Calculated properties

Task: estimate the PBE0-D3(BJ)/SMD//B3LYP-D4 result for the oxidative attack of peracetic acid on the Ge–Si bond of Ge(SiH₃)(OH)F–SiH₃ (a cluster mimicking SiGe) in aqueous medium (stepwise oxidative pathway, 1 M etchant, 3 added explicit waters) (remark: this method missed its lab check; the change with temperature is unreliable; ωB97M-V's barriers for Ge and SiGe are far above those from measured etch rates).
Answer: log₁₀(k_TST/s⁻¹) per bond (80 °C, [etchant] = 1 M) 1.6

Q: What does LC-ωPBE-D3(BJ)/SMD//B3LYP-D4 give for OH⁻-induced Ge–O bond breaking in the oxidized-SiGe model compound Ge(OH)₃-OSiH₃ in water (4 added explicit waters, c(etchant) = 1 mol/L, along the associative path) (remark: this method missed its lab check; the change with temperature is unreliable)?
A: The log₁₀(k_TST/s⁻¹) per bond (80 °C, [etchant] = 1 M) is 7.8.

Q: What does PBE0-D3(BJ)/SMD//B3LYP-D4 give for the aqueous-phase H₂O₂ oxidation of the Si(SiH₃)(OH)₂-SiH₃ cluster model of Si at its Si-Si bond (stepwise oxidative pathway, 1 M etchant, 6 added explicit waters) (remark: this method missed its lab check; the change with temperature is unreliable)?
A: The log₁₀(k_TST/s⁻¹) per bond (80 °C, [etchant] = 1 M) is 0.2.

Task: estimate the DLPNO-CCSD(T)/CBS//B3LYP-D4 plus ωB97M-V/SMD solvation result for the aqueous-phase Si-H cleavage reaction between HF and the Si(SiH₃)₃-H cluster representing silicon (4 added explicit waters, c(etchant) = 1 mol/L, along the associative path) (remark: this method missed its lab check; the change with temperature is unreliable).
Answer: log₁₀(k_TST/s⁻¹) per bond (80 °C, [etchant] = 1 M) -4.4